According to r2SCAN meta-GGA, tetragonal scandium orthotantalate (I4_1/a) has a density of 7.376 g/cm³, a mean distance to the nearest neighbour of 1.935 Å, a lattice constant a of 4.993 Å, a lattice constant c of 10.47 Å and a mean distance from the Sc site to its 8 nearest neighbours of 2.226 Å.
At the rev-vdW-DF2 level, tetragonal CuBiOTe (P4/nmm) (-0.75% axial strain in the [100] direction) shows a density of states within about 0.2 eV of the Fermi level of 0.109 states/eV per atom.
According to r2SCAN meta-GGA, orthorhombic Ga2Al3N5 (Imm2) has an energy of formation of -1.27 eV/atom.
At the r2SCAN meta-GGA level, rhombohedral Mg2Pb2SnS5 (R3m) (+2.4% axial strain in the [0001] direction) shows a volume of 22.8 Å³/atom.
At the PBEsol+D3 level, RbMgCl3 (Pm-3m) (-0.5% biaxial strain in the (110) plane) shows a lowest optical phonon at the zone centre (negative if imaginary) of 81.92 cm⁻¹.
At the DFT-LDA level, Ti2FeIr2PtAl2 (P-4m2) shows a density of states within about 0.2 eV of the Fermi level of 0.398 states/eV per atom and a largest spin moment on one atom of 0.000 μB.
According to DFT (PBEsol), trigonal CaSn2Te3 (P-3m1) has an energy of formation of -0.71 eV/atom.
According to PET-MAD-S 1.6 (machine-learned potential), rhombohedral FrRb2Ag3P2 (R-3m) has a volume of 30.3 Å³/atom.
According to DFT (PBEsol), tetragonal TiVMo6 (P4/mmm) has a lowest optical phonon at the zone centre (negative if imaginary) of 152.0 cm⁻¹, a resistivity from phonons at 300 K (in the basal plane) of 5.722 μΩ cm, a resistivity from phonons at 300 K (along c) of 5.635 μΩ cm, an electron-phonon coupling constant λ of 0.283 and an electrons' mean free path at 300 K of 13.59 nm.
At the HSE12 level, YSc2Rh3Ni6 (C2/m) (remark: doubtful: it relaxed to a cell whose proportions differ from the given one's by over 8%) shows a calculated band gap of 0.00 eV.
At the DFT-LDA level, tetragonal K2MgSiTe4 (I-4) shows a mean electron mass of 0.83 m_e.
According to RPA@r2SCAN, trigonal ZrMo3CN3 (P3m1) has an energy of formation of -0.57 eV/atom.
At the HSE06 hybrid DFT level, orthorhombic BePbPAs (I2_12_12_1) shows a calculated smallest direct gap of 0.599 eV.
At the DFT-LDA level, tetragonal zirconium trialuminide (P4/mmm) (remark: doubtful) shows a mean Fermi velocity of 4.565 10⁵ m/s.
Experiment gives unstrained Fe3O4 (Fd-3m) a saturation moment per atom of 0.571 μB (0 K). At the r2SCAN meta-GGA level, cubic triiron tetraoxide (-3% axial strain in the [001] direction) shows a net moment of 2.00 μB/atom.
According to PET-OMat-S (machine-learned potential), tetragonal LuNi2Si2 (I4/mmm) (-1% axial strain in the [100] direction) has a lowest optical phonon at the zone centre (negative if imaginary) of 135.7 cm⁻¹.